MgHg2 (space group P6_222) by r²SCAN => ΔEf -0.13 eV/atom [experimental value: MgHg2 (I4/mmm): formation enthalpy -60.5 kJ/mol, or -0.209 eV/atom (298 K, Knudsen effusion mass spectrometry)]
(NO2)PF6 (space group C2/m) by optB86b-vdW => ΔEf -1.90 eV/atom
K2GeSiSe4 (space group I-42m) by r2SCAN+rVV10 => ΔEf -0.85 eV/atom
HgIn2S4 (space group I-4) by HSE => ΔEf -0.57 eV/atom